HSE06 run on corundum (Al2O3), Si_Al–Ga_Al center, charge 0, spin 1/2, about C3 symmetry (remark: this charge is never the stable one) finished: net spin on all the Al atoms = 0.03 electrons, net spin on all the Ga atoms = 0.45 electrons, net spin on all the O atoms = 0.53 electrons, net spin on all the Si atoms = 0.00 electrons